Simulation summary

r²SCAN with HSE06 band edges gives a F-for-O substitution in barium zincate (No. 152) (in the growth that favours it most) (remark: further charges may be stable) a formation energy with Fermi level at valence band top (charge +1) of -1.66 eV.
r²SCAN with HSE06 band edges gives a Si-for-B substitution in cristobalite-like boron phosphate (in the growth that favours it most) a formation energy with Fermi level at valence band top (charge +1) of -3.65 eV, a formation energy with Fermi level at valence band top (charge 0) of 3.62 eV, a formation energy with Fermi level at valence band top (charge -1) of 9.54 eV, a formation energy with Fermi level at valence band top (charge -2) of 17.86 eV and a formation energy with Fermi level at valence band top (charge -3) of 26.91 eV.
r²SCAN with HSE06 band edges predicts that Cl on O's site in Bi3ScO6 (R-3) (site 18f at 0.05 0.2 0.39, in the growth that favours it most) has a formation energy with Fermi level at valence band top (charge +1) of -0.04 eV and a formation energy with Fermi level at valence band top (charge -1) of 5.09 eV.
r²SCAN with HSE06 band edges predicts that Si vacancy in orthorhombic Ba2SiO4 (Pnma) (in the growth that favours it most) (remark: further charges may be stable) has a formation energy with Fermi level at valence band top (charge -3) of 11.63 eV and a formation energy with Fermi level at valence band top (charge -4) of 14.82 eV.
r²SCAN with HSE06 band edges gives an O-for-Sb substitution in half-Heusler RuSbTa (in the growth that favours it most) (remark: further charges may be stable) a formation energy with Fermi level at valence band top (charge +1) of 6.43 eV, a formation energy with Fermi level at valence band top (charge 0) of 6.16 eV, a formation energy with Fermi level at valence band top (charge -1) of 6.74 eV, a formation energy with Fermi level at valence band top (charge -2) of 7.84 eV and a formation energy with Fermi level at valence band top (charge -3) of 8.92 eV.
r²SCAN with HSE06 band edges gives a La-for-Ca substitution in olivine-type calcium orthogermanate (site 4c at 0.22 0.25 0.49, in the growth that favours it most) a formation energy with Fermi level at valence band top (charge +1) of -3.39 eV and a formation energy with Fermi level at valence band top (charge -1) of 6.45 eV.
r²SCAN with HSE06 band edges gives a H interstitial defect in CaZn3O4 (calcium zinc oxide) (No. 8) (in the growth that favours it most) a formation energy with Fermi level at valence band top (charge +1) of -1.61 eV, a formation energy with Fermi level at valence band top (charge 0) of 1.37 eV and a formation energy with Fermi level at valence band top (charge -1) of 4.86 eV.
r²SCAN with HSE06 band edges gives a H interstitial defect in TiSnO4 (titanium tin oxide) (No. 8) (in the growth that favours it most) (remark: further charges may be stable) a formation energy with Fermi level at valence band top (charge +1) of -2.07 eV and a formation energy with Fermi level at valence band top (charge 0) of 1.10 eV.
r²SCAN+rVV10 with HSE06 band edges gives a Te vacancy in AuBaLaSe2Te (No. 63) (in the growth that favours it most) (remark: further charges may be stable) a formation energy with Fermi level at valence band top (charge +2) of 1.57 eV, a formation energy with Fermi level at valence band top (charge +1) of 2.03 eV and a formation energy with Fermi level at valence band top (charge 0) of 1.77 eV.
r²SCAN with HSE06 band edges gives a H interstitial defect in ordered Cd0.8Zn0.2S (No. 160) (in the growth that favours it most) a formation energy with Fermi level at valence band top (charge +1) of 0.16 eV and a formation energy with Fermi level at valence band top (charge -1) of 3.75 eV.
r²SCAN with HSE06 band edges predicts that Pm on Cu's site in wurtzite-stannite Cu2ZnGeS4 (Pmn21) (in the growth that favours it most) (remark: further charges may be stable) has a formation energy with Fermi level at valence band top (charge +2) of 1.76 eV, a formation energy with Fermi level at valence band top (charge +1) of 2.80 eV and a formation energy with Fermi level at valence band top (charge 0) of 3.65 eV.
r²SCAN+rVV10 with HSE06 band edges gives the vanadium self-interstitial in vanadium pentoxide (No. 62) (in equilibrium with the phases into which the crystal would decompose) (remark: further charges may be stable) a formation energy with Fermi level at valence band top (charge +5) of -9.62 eV, a formation energy with Fermi level at valence band top (charge +4) of -7.86 eV, a formation energy with Fermi level at valence band top (charge +2) of -3.18 eV and a formation energy with Fermi level at valence band top (charge +1) of -0.27 eV.
r²SCAN with HSE06 band edges gives a Eu-for-Bi substitution in epsilon-bismuth oxide (in the growth that favours it most) a formation energy with Fermi level at valence band top (charge +2) of 1.43 eV, a formation energy with Fermi level at valence band top (charge +1) of 1.29 eV, a formation energy with Fermi level at valence band top (charge 0) of 1.23 eV, a formation energy with Fermi level at valence band top (charge -1) of 3.52 eV and a formation energy with Fermi level at valence band top (charge -2) of 7.18 eV.
r²SCAN+rVV10 with HSE06 band edges predicts that a Pr-for-Cd substitution in Ag2CdGeSeTe3 (No. 8) (in the growth that favours it most) has a formation energy with Fermi level at valence band top (charge +1) of 1.32 eV, a formation energy with Fermi level at valence band top (charge 0) of 1.95 eV and a formation energy with Fermi level at valence band top (charge -1) of 2.85 eV.
r²SCAN+rVV10 with HSE06 band edges predicts that a Re-for-W substitution in tungsten sulfoselenide (No. 187) (site 1d at 1/3 2/3 0.5, in the growth that favours it most) has a formation energy with Fermi level at valence band top (charge +1) of -0.27 eV and a formation energy with Fermi level at valence band top (charge 0) of 0.86 eV.
r²SCAN+rVV10 with HSE06 band edges gives a Sb-for-Sn substitution in MgIn2SnAs4 (magnesium indium tin arsenide) (No. 121) (in the growth that favours it most) a formation energy with Fermi level at valence band top (charge +1) of 0.08 eV and a formation energy with Fermi level at valence band top (charge 0) of 0.99 eV.
r²SCAN+rVV10 with HSE06 band edges gives a Nd-for-Cd substitution in ordered CdSe0.25S0.75 (No. 160) (site 3a at 0 0 0.5, in the growth that favours it most) a formation energy with Fermi level at valence band top (charge +1) of -0.21 eV and a formation energy with Fermi level at valence band top (charge 0) of 1.48 eV.
r²SCAN with HSE06 band edges gives Bi on the N site in cubic antiperovskite BiCa3N (in the growth that favours it most) a formation energy with Fermi level at valence band top (charge +2) of 4.53 eV, a formation energy with Fermi level at valence band top (charge +1) of 4.10 eV and a formation energy with Fermi level at valence band top (charge 0) of 4.14 eV.
r²SCAN with HSE06 band edges gives S on the Se site in Mg3S2Se (No. 71) (in the growth that favours it most) a formation energy with Fermi level at valence band top (charge +1) of -0.12 eV and a formation energy with Fermi level at valence band top (charge 0) of -0.02 eV.
r²SCAN+rVV10 with HSE06 band edges predicts that a S vacancy in AsS2 (No. 4) (site 2a at 0.4 0.82 0.25, in the growth that favours it most) (remark: further charges may be stable; From another starting structure this defect rearranged the whole cell, so a lower form exists, its energies are upper limits, and its levels may be wrong) has a formation energy with Fermi level at valence band top (charge 0) of 0.20 eV and a formation energy with Fermi level at valence band top (charge -2) of 4.27 eV.
r²SCAN+rVV10 with HSE06 band edges gives a Mn-for-Y substitution in GeTe4Y4 (No. 12) (site 4i at 0.41 0 0.09, in the growth that favours it most) a formation energy with Fermi level at valence band top (charge +1) of 1.84 eV, a formation energy with Fermi level at valence band top (charge 0) of 1.49 eV and a formation energy with Fermi level at valence band top (charge -1) of 1.53 eV.
r²SCAN with HSE06 band edges gives Br on Te's site in marcasite-type RuTe2 (Pnnm) (in the growth that favours it most) a formation energy with Fermi level at valence band top (charge +1) of 1.11 eV, a formation energy with Fermi level at valence band top (charge 0) of 1.57 eV and a formation energy with Fermi level at valence band top (charge -1) of 2.37 eV.
r²SCAN with HSE06 band edges gives a La-for-Sr substitution in double perovskite strontium yttrium tantalate (in the growth that favours it most) (remark: further charges may be stable) a formation energy with Fermi level at valence band top (charge +1) of -4.22 eV and a formation energy with Fermi level at valence band top (charge 0) of 0.71 eV.
r²SCAN with HSE06 band edges gives Al on the Ge site in half-Heusler AlGeLi (in the growth that favours it most) a formation energy with Fermi level at valence band top (charge 0) of 0.94 eV and a formation energy with Fermi level at valence band top (charge -1) of 0.95 eV.